{"compound": "gas-phase reaction cyclo[CH(CH2CH3)CH2CH2CH2CH2CH2] → cyclo[CH2CH2CH2CH2CH2CH] + C2H5", "method": "rev-vdW-DF2//PBE0-D3(BJ)", "molar enthalpy of reaction at 298 K [kJ mol⁻¹]": 348.8}
{"compound": "non-crystalline InGaZnO4", "system": "Ga atom (bonded to 4 O; 3.00 Å from the defect) at an O vacancy (charge 0; the missing O was bonded to 1 In and 2 Zn; nearest metals Zn at 1.9 Å, In at 1.9 Å, Zn at 2.3 Å, Ga at 2.8 Å and Ga at 3.0 Å)", "method": "HSE06 on r2SCAN geometries", "remark": "such values missed their lab check; a learned potential made the glass", "C_Q (e²qQ/h) of ⁷¹Ga [MHz]": 12.6}
{"compound": "bis(bis(trimethylsilyl)amido)germanium adsorbed on α-cristobalite SiO2(101) with 4.9 single silanols per nm²", "system": "associative (non-dissociative) adsorption at 0.61 nm⁻²", "method": "ωB97M-V//r2SCAN+rVV10", "remark": "the same calculation in r2SCAN+rVV10 missed its lab check", "adsorption energy E_ads (negative = exothermic) [eV]": -1.00}
{"compound": "pristine wurtzite ZnO(10-10)", "system": "reaction ZnCl2* + PEt3(g) → ZnCl2(PEt3)* at a top Zn atom (originally bonded to 3 O), 1.34 nm² surface cell", "method": "r2SCAN+rVV10", "remark": "not checked against measurements; a state may be metastable", "ΔE of ligand uptake [eV]": -1.72}
{"compound": "a-InGaZnO (In:Ga:Zn = 1:3:2)", "system": "O atom (bonded to 2 Ga and 1 Zn; 2.67 Å from the defect) at interstitial H (charge -1; as a hydroxyl; nearest metals Zn at 2.4 Å, Zn at 2.5 Å, Zn at 2.8 Å, In at 2.9 Å and Ga at 2.9 Å)", "method": "r²SCAN", "remark": "such values missed their lab check; a learned potential made the glass; metals trap two of the electrons, and in HSE06 such forms are almost never as stable as charge +1", "electric quadrupole coupling constant C_Q of the O-17 nucleus [MHz]": 5.21, "EFG asymmetry parameter η": 0.88}
{"compound": "surface decomposition of Al(CH3)F2* to Al(CH3)F* + F* on the Al termination of Al3Ta(110)", "method": "harmonic transition-state theory on rev-vdW-DF2", "remark": "this method missed its lab check on barriers", "log10 of the forward rate constant in s⁻¹ at 200 °C": 5.7, "log10 of the forward rate constant in s⁻¹ at 300 °C": 7.1, "log10 of the forward rate constant in s⁻¹ at 400 °C": 8.1, "log₁₀(k_−1/s⁻¹), reverse step, per site with θ = 1 for each reacting adsorbate, T = 300 °C": 13.1, "log10 of the reactive sticking coefficient at 300 °C": 0.0}
{"compound": "a-InGaZnO (In:Ga:Zn = 4:1:1)", "system": "O atom (of a hydroxyl; neighbours Ga at 1.91 Å (which has 4 O), In at 2.24 Å (6 O); H at 0.969 Å; 0.97 Å from the defect) at interstitial H (charge -1; as a hydroxyl; nearest metals Ga at 2.4 Å, In at 2.6 Å, In at 2.7 Å, In at 2.8 Å and In at 3.2 Å)", "method": "LAK on r2SCAN geometries", "remark": "such values missed their lab check; a learned potential made the glass; metals trap two of the electrons, and in HSE06 such forms are almost never as stable as charge +1; includes a lasting rearrangement of the glass; the sign means little, as η is near 1", "electric quadrupole coupling constant C_Q of the O-17 nucleus [MHz]": -7.08, "EFG asymmetry parameter η": 0.85}
{"compound": "ordered In0.75Al0.25As", "space_group": "P-43m", "system": "C_i center, chemically ordered alloy", "method": "DD-RSH-CAM", "closest carbon–arsenic distance, charge state +2 [Å]": 1.88, "closest carbon–arsenic distance, charge state 0 [Å]": 1.84}
{"compound": "bare Ru(0001)", "system": "reaction Hf(NMe2)4 → Hf(NMe2)3* + NMe2* (Hf(NMe2)4 = tetrakis(dimethylamido)hafnium) at a full inhibitor layer of chlorotrimethylsilane (bound by SiMe3Cl → SiC3H8Cl* + ½ H2; 1.9 per nm²), 1.57 nm² cell", "method": "optB88-vdW//r2SCAN+rVV10", "remark": "not checked against measurements; an unconfirmed saddle; other bonds change too; the inhibitors move aside, over an unknown barrier", "ETS relative to the separated reactants [eV]": -1.15, "increase in TS energy caused by the inhibitor, relative to the uninhibited surface, each at its best site [eV]": 1.41}
{"compound": "Hf-alloyed SrTiO3 perovskite with 3 Hf on the Ti sublattice per 8 formula units", "system": "single quasirandom supercell with P1 symmetry at zero stress", "method": "r2SCAN+rVV10", "remark": "not checked against measurements", "largest oxygen shift from the ideal position [Å]": 0.48}
{"compound": "GaN", "space_group": "P63mc", "system": "cleavage on the (11-20) plane, wurtzite structure, cut between atomic planes 1.59 Å apart, with Ga and N outermost on both sides", "method": "PBEsol on rescaled r2SCAN geometries", "remark": "not checked against measurements", "ideal work of separation to form two surfaces relaxed with (1×1) periodicity [J/m²]": 3.73, "rigid decohesion energy (sum over both surfaces, no relaxation) [J/m²]": 4.62, "rigid-block cohesive strength estimated at the separation of maximum traction in r2SCAN [GPa]": 37.0}
{"compound": "a-InGaZnO (In:Ga:Zn = 4:2:3)", "system": "O atom (neighbours Zn at 1.94 Å (which has 4 O), Ga at 2.06 Å (5 O), Zn at 2.12 Å (5 O), In at 2.30 Å (5 O); 3.25 Å from the defect) at an O vacancy (charge 0; the missing O was bonded to 3 In and 1 Zn; nearest metals In at 1.8 Å, Zn at 1.8 Å, In at 2.5 Å, In at 3.1 Å and Zn at 3.6 Å)", "method": "r²SCAN", "remark": "not checked against measurements; a learned potential made the glass; with the core hole its sign may differ", "initial-state O 1s core-level shift (CLS) from the mean O binding energy in the defect-free film [eV]": 0.05, "initial-state contribution to the O 1s binding energy shift, referenced to the same atom with no defect present [eV]": 0.64}
{"compound": "the gas-phase dissociation SnCl3(NH2)⁺ → SnCl3 + NH2⁺", "method": "ωB97M-V//ωB97X-D3(BJ)", "remark": "not checked against measurements", "ΔE_diss(0 K) [eV]": 4.42}
{"compound": "the gas-phase reaction cyclo[CH2CH2CH2CH2CH2CH2CHCH] → cyclo[CH2CH2CH2CH2CH2CHCHCH] + H", "method": "rev-vdW-DF2//PBE0-D3(BJ)", "remark": "not checked against measurements", "molar enthalpy of reaction at 298 K [kJ mol⁻¹]": 337.0}
{"compound": "diamond cubic Si", "space_group": "Fd-3m", "system": "Pt on Si's site next to interstitial Na, net spin 1 μB at charge +2 and 0 μB at charge +1", "method": "HSE", "remark": "the spin is unsure; the pair isn't bound at some charges; one charge would lose its carrier to a band", "ΔQ (+2/+1) [amu^½ Å]": 2.34, "maximum ionic displacement between the +2 and +1 charge states [Å]": 0.15}
{"compound": "dissociation of isolated PtI⁻ to the Pt⁻ + I limit", "method": "ωB97M-V//ωB97X-D3(BJ)", "remark": "not checked against measurements; unsure, as CCSD(T) disagrees; includes a large, rough spin-orbit shift", "ΔE_diss(0 K) [eV]": 2.83}
{"compound": "bare (-111) surface of monoclinic ZrO2", "system": "C atom (in C4F4; bonded to 2 C, and to Zr of the surface) of reacted hexafluorobutadiene (split into C4F4 (on O and Zr) and 2 × F (on Zr)), at a coverage of 0.75/nm²", "method": "r2SCAN ΔSCF on r2SCAN+rVV10 geometries", "remark": "not checked against measurements; other products may be lower; less sure, as electrons probably drifted into a level that the hole pulls down", "core-level C 1s binding-energy shift (relative to C bonded to 2 C and F in gaseous C4F6) [eV]": -4.98, "final-state (screening) part of the C 1s shift (relative to C bonded to 2 C and F in gaseous C4F6) [eV]": -2.29}
{"compound": "Cu", "space_group": "Fm-3m", "system": "Na migration by the vacancy mechanism, on Cu's site, paired with a vacancy of Cu", "method": "optB86b-vdW on r2SCAN geometries", "remark": "the same calculation in r2SCAN missed its lab check on differences between solutes", "diffusion activation energy at the equilibrium vacancy concentration [eV]": 1.55, "extrinsic diffusion activation energy (fixed vacancy concentration) [eV]": 0.41}
{"compound": "RhSi", "space_group": "Pnma", "system": "P_Si center", "method": "LAK + defect scattering theory", "remark": "not checked against measurements; only the initial slope, as a whole at.% may add far less; may not be converged with the cell's size", "isotropic average of the dilute-limit defect resistivity per at.% [μΩ cm per at.%]": 22.0}
{"compound": "an isolated pair of neutral Fe atoms", "system": "lowest electronic state found, relative to the separate atoms", "method": "scalar-relativistic Hartree-Fock", "remark": "not checked against measurements", "interatomic potential energy U(r) at r = 1.2 Å [eV]": 31.20, "interatomic potential energy U(r) at r = 1.3 Å [eV]": 23.32, "interatomic potential energy U(r) at r = 1.4 Å [eV]": 17.00, "interatomic potential energy U(r) at r = 1.5 Å [eV]": 12.70, "interatomic potential energy U(r) at r = 1.6 Å [eV]": 9.116, "interatomic potential energy U(r) at r = 1.8 Å [eV]": 4.984}
{"compound": "TaC", "space_group": "Fm-3m", "system": "N_i center, N at its preferred site, with 1 C in its coordination shell", "method": "r²SCAN", "remark": "rough, from a coarse k-mesh", "V_rel [Å^3]": 10.5}
{"compound": "bare TiN(100)", "system": "reaction Ru(tmm)(CO)3 → Ru(tmm)(CO)2* + CO* (Ru(tmm)(CO)3 = tricarbonyl(trimethylenemethane)ruthenium) at a full inhibitor layer of trimethoxy(propyl)silane (bound by Si(nPr)(OMe)3 → SiC5H13O2* + CH3O*; 1.7 per nm²), less one molecule per cell,, 1.78 nm² cell, gas at 10 Pa", "method": "transition-state theory on optB88-vdW//r2SCAN+rVV10", "remark": "not checked against measurements; the product can fall back, so it assumes a further step that takes 1 s; with estimated vibrations", "lg(r_net / s⁻¹) per site, competing pathways excluded, T = 150 °C": -6.5, "lg(r_net / s⁻¹) per site, competing pathways excluded, T = 250 °C": -5.4, "lg(r_net / s⁻¹) per site, competing pathways excluded, T = 350 °C": -6.5}
{"compound": "aqueous-phase hydrolytic cleavage of the Si–Cl bond of SiH3-Cl with H3O⁺ as the acid", "system": "associative pathway, 3 additional explicit waters, etchant concentration 1 mol/L", "method": "ωB97M-V/SMD//B3LYP-D4", "remark": "this method missed its lab check; probably too high, as the hydronium must stay beside the bond", "gas-phase electronic component of the free-energy barrier at 25 °C [kJ mol⁻¹]": 109.7, "solvation contribution to the Gibbs free energy of activation (implicit solvent, 25 °C) [kJ mol⁻¹]": -101.6, "ZPE contribution to ΔG‡ at 25 °C [kJ mol⁻¹]": 4.6, "thermal contribution to the activation enthalpy (excluding zero-point energy) at 25 °C [kJ mol⁻¹]": -5.0, "−TΔS contribution to ΔG‡ at 25 °C [kJ mol⁻¹]": 56.2}
{"compound": "gas-phase dissociation ZrCl(OEt)⁻ → ZrCl⁻ + OEt", "method": "ωB97M-V//ωB97X-D3(BJ)", "remark": "not checked against measurements; a structure keeps a stray imaginary mode", "ΔE_diss(0 K) [eV]": 5.15}
{"compound": "interstitial H near the pseudomorphic Al0.25Ga0.75N/GaN(0001) interface", "system": "2.5 Å into the Al0.25Ga0.75N from interface 1, the Ga face, (0001), of GaN against Al0.25Ga0.75N, bonded to 1 N at charge +1, bonded to 3 Ga at charge -1", "method": "r²SCAN", "remark": "one site in one model; the same calculation in HSE06 missed its lab check", "effective correlation energy U for defect charge q = 0 [eV]": -1.48}
{"compound": "TlCu2Te2", "space_group": "I4/mmm", "system": "cell and coordinates from the r²SCAN meta-GGA", "method": "r²SCAN", "ballistic conductance per unit area across the (001) plane [×10¹⁵ S/m²]": 0.123, "ballistic conductance per unit area across the (100) plane [×10¹⁵ S/m²]": 0.348, "ballistic conductance per unit area across the (110) plane [×10¹⁵ S/m²]": 0.364, "ballistic conductance per unit area across the (101) plane [×10¹⁵ S/m²]": 0.338, "ballistic conductance per unit area across the (111) plane [×10¹⁵ S/m²]": 0.360}
{"compound": "neutral O atom interacting with a neutral Cl atom in vacuum", "system": "b = 0 trajectory on the lowest electronic state found, as a function of relative translational energy", "method": "scalar-relativistic MP2", "remark": "not checked against measurements", "classical turning point at 1000 eV [Å]": 0.3364, "classical turning point at 3000 eV [Å]": 0.2049}
{"compound": "TiSi", "space_group": "Pnma", "system": "randomly distributed substitutional Ti on Si sites, Si-site fraction 24%, overall site fraction 12.0/100", "method": "GGA-PBEsol", "remark": "the lattice partly rebuilt itself on relaxing; a cell changed shape, which a film might not allow", "typical nearest-neighbour Si–Si separation [Å]": 2.44, "typical dNN(Si→Ti) [Å]": 2.53, "typical nearest-neighbour Ti–Ti separation [Å]": 2.68}
{"compound": "Si2ON2", "space_group": "Cmc21", "system": "P_N center", "method": "r2SCAN with HSE06 band edges", "remark": "the host's gap may be too narrow; the carriers probably lie mostly on the host's atoms", "(0/+) level relative to the valence band maximum [eV]": 0.93, "(0/+) level's depth below the conduction band minimum [eV]": 5.69, "(2-/0) level relative to the valence band maximum [eV]": 5.80, "(2-/0) level's depth below the conduction band minimum [eV]": 0.82}
{"compound": "amorphous Al2O3 with 7.2 OH per nm²", "system": "reaction O-H* + MoO2Cl2 → O-MoO2Cl* + HCl at a full inhibitor layer of butylamine (bound by BuNH2 + OH* → C4H10N* + H2O; 3.6 per nm²), 1.11 nm² cell", "method": "ωB97M-V//r2SCAN+rVV10", "remark": "not checked against measurements; an unconfirmed saddle; one patch of a glass that a learned potential made; the slab has a lower form", "ETS relative to the separated reactants [eV]": -0.17, "ETS − EIS, with the adsorbed state as initial state (IS) [eV]": 0.86}
{"compound": "Ta", "space_group": "Im-3m", "system": "step running along the [1-11] direction on the (110) facet, unreconstructed monatomic step, vicinal (3 2 -1) surface, terrace width 6.7 Å, Ta atom with coordination number 8 (cutoff 3.41 Å)", "method": "GGA-PBEsol", "outward relaxation perpendicular to the vicinal surface relative to the bulk-terminated position [Å]": -0.22, "average bond length change relative to bulk [%]": -3.2, "centre of gravity of the occupied d states referenced to the Fermi energy [eV]": -1.54}
{"compound": "adsorbed AlFI2 on Al/Rh-terminated RhAl(110)", "method": "optB88-vdW//rev-vdW-DF2", "remark": "the same calculation in rev-vdW-DF2 missed its lab check; a bond is so stretched that an adsorbate may be little more than its pieces; some starts fell apart, so it may be short-lived", "E_ads (negative if bound) [eV]": -3.00, "ΔEf [Al(s), HF(g), HI(g), H2(g) reference] [eV]": -6.31}